We ran DFT-r2SCAN on Li2PtNbO2 (space group P-6m2, No. 187) and found that its magnetic moment is 0.00 μB per atom.
We ran r2SCAN+rVV10 on YHg2 (space group P6/mmm, No. 191) and found that its formation energy is -0.53 eV per atom.
We ran PBEsol with the coupling to phonons on AgCdSb (space group F-43m, No. 216) and found that its Sommerfeld coefficient γ is 3.60 mJ/(mol K²).
We ran r2SCAN+D4 on HgIBr (mercury(II) bromide iodide) (space group Cmc21, No. 36) and found that its formation energy is -0.45 eV per atom.
When Y4ZrGe3 (space group P-31m, No. 162) is calculated with DFT-PBE, the volume is 24.0 Å³ per atom.
We ran DFT-HSE06 on WO3 (tungsten(VI) oxide) (space group Ima2, No. 46) and found that its calculated band gap is 3.00 eV. Experiment gives WO3 (monoclinic I (γ-WO3), P21/c) a band gap of 2.79 eV (powder, sheet-like crystals, mainly {002} facets).
When MgCu3Al4Sn (space group I-4m2, No. 119) is calculated with r2SCAN, for the best-conducting or the mean polarisation (remark: above a zero of ε1 at 1.89 eV that is too damped to count), the energy of the lowest plasmon for the best-conducting or the mean polarisation is 15.44 eV.
When KSrNi2N2 (space group Pmmm) is calculated with r2SCAN+rVV10, the volume is 17.9 Å³ per atom.
We ran DFT-r2SCAN on MgBCH (space group Pca21) and found that its volume is 9.6 Å³ per atom.
We ran phonons alone in r2SCAN, at 300 K on LiIrZnAl (space group F-43m, No. 216) and found that its mean free path of electrons at 300 K in r2SCAN is 14.3 nm.
When KAgCl2 (potassium dichloroargentate) (space group Pmn21, No. 31) is calculated with r2SCAN+rVV10, the volume is 25.1 Å³ per atom.
We ran r2SCAN+D4 on SmSI-type hafnium nitride chloride and found that its density is 7.35 g/cm³.
When Li2Si2O5 (space group Ccc2) is calculated with r2SCAN, of the electrons alone, at long wavelengths, the birefringence is 0.013 and the refractive index is 1.556. Experiment gives it a refractive index of 1.55 (orthorhombic, at 589 nm, middle principal value).
When YRh2Pb (space group Fm-3m, No. 225) is calculated with DFT-r2SCAN, the largest atomic moment is 0.41 μB, the magnetisation is 0.13 T, the size of the spin polarisation at Fermi level is 26 % and the lead of parallel spins over the best other order is 16 meV per magnetic atom.
We ran DFT-r2SCAN on CsRuIrAs2 (space group I-4m2) and found that its resistivity at 300 K of a square wire 8 nm wide in r2SCAN is 38.6 μΩ cm.
When CsCdP (space group P-6m2, No. 187) is calculated with DFT-HSE06, the formation energy is -0.38 eV per atom.
We ran r2SCAN+rVV10 on β-tellurium monoiodide and found that its hole mass in the heaviest direction is 2.11 mₑ, its holes' distance to the next band at their edge is 0.24 eV, its electrons' least distance to the next band, among the states near their edge is 0.06 eV and its holes' least distance to the next band, among the states near their edge is 0.13 eV.
We ran r2SCAN+rVV10 on CaHg6Cl8 (space group R-3, No. 148) and found that its magnetic moment is 0.00 μB per atom.
When Zn4BeO5 (space group I-4, No. 82) is calculated with DFT-HSE06, the calculated band gap is 3.20 eV.
We ran DFT-r2SCAN on PbIn2O4 (space group Fd-3m, No. 227) and found that its magnetic moment is 0.00 μB per atom.
We ran r2SCAN+D4 on HTeO2F (space group P212121, No. 19) and found that its density is 4.66 g/cm³ and its energy above competing phases is 40 meV/atom.
When Li3Sn (space group P63/mmc, No. 194) is calculated with DFT-r2SCAN, the volume is 20.4 Å³ per atom.
We ran DFT-r2SCAN on NaLiNb2O6 (space group Pc, No. 7) and found that its volume is 11.4 Å³ per atom.
When LaRhH3 (space group Pm-3m) is calculated with DFT-PBEsol, the phonon-limited resistivity at 300 K along the best direction is 15.36 μΩ cm, the ratio of the highest to the lowest resistivity by direction is 1.00, the phonon-limited resistivity at 77 K by Ziman's formula is 2.71 μΩ cm, the rise of the phonon-limited resistivity with temperature at 300 K is 0.435 % per K, the Drude lifetime of the electrons at 300 K is 9.2 fs and the plasma energy in PBEsol is 5.88 eV.